Calculated properties

formula	symmetry	system	functional	remark	result	measured
CuNi	-	(101)-cut slab, about 8 Å thick ({111} on the underlying cubic axes)	PBE	doubtful	density of states within about 0.2 eV of the Fermi level 1.217 states/eV per atom	-
HfTi3O8	Immm	-	TPSS	-	volume 11.1 Å³ per atom	-
Ca2CdPd	Amm2	-	PBE	-	lattice constant a 4.585 Å; lattice constant b 4.158 Å; lattice constant c 11.36 Å; density 4.586 g/cm³; mean distance to the nearest neighbour 2.999 Å; shortest distance between two atoms 2.805 Å	-
NNbTa	P4/nmm	-	PBE	-	lattice constant a 3.149 Å; lattice constant c 8.012 Å	-
BAs	-	neutral As vacancy in a sheet, 32-atom cell	PBE0@PBE	-	electron affinity 4.09 eV	-
beta-gallium nitride	-	-	GFN1-xTB (tight binding)	-	bulk modulus 98 GPa	GaN (hexagonal): bulk modulus = 210 GPa (derived from measured elastic constants, Brillouin scattering)
LaP2Pd2	Fmmm	-	PBEsol	-	density of states within about 0.4 eV of the Fermi level 0.323 states/eV per atom	-
boron nitride	P-6m2	isolated sheet, 1 layer	SCAN	doubtful: it includes the strain energy of another functional's geometry	formation energy -1.43 eV per atom	-